First-principles data

formula, space group, system, method, remark, result
AgS2, Pa-3, "neutral Ag antisite on the S site, S-rich case, periodic cell with 24 atoms", r2SCAN+D4, -, ΔE_f 1.7 eV
AlGaSe4Tl2, I-42m, -, HSE06, -, orientationally averaged effective hole mass (harmonic average) 0.544 mₑ
Zr3NbC2N2, P-6m2, "(11-20) surface, 7.9 Å film", HISS, -, E_vac − E_F 3.7 eV
SrIr2In2, I4/mmm, "(100) surface, 4.5 Å film", PBEsol, doubtful, N(E) within ~0.2 eV of E_F 0.636 states/eV per atom
Au2CuNiSn2, Immm, -, SevenNet-l3i5 (machine-learned potential), without LO-TO splitting, maximum zone-center phonon frequency (no LO-TO splitting) 152 1/cm
Mo3NbTi2, Amm2, -, r2SCAN-L, -, N(E) within ~0.2 eV of E_F 0.896 states/eV per atom
Al6IrSi2, P-62m, "(10-10) facet, 11.5 Å slab", HSE06, -, N(E) within ~0.2 eV of E_F 0.186 states/eV per atom
AgMgZr, -, "(110) slab, ca. 12 Å thick, in the ordered crystal's own setting, outermost Ag sites occupied by Zn", PBEsol, -, average nearest-neighbour interatomic distance 2.819 angstrom; thickness d from the bottommost to the topmost atom 9.684 angstrom; nearest-neighbour distance from a substitution site to the rest of the slab 2.819 angstrom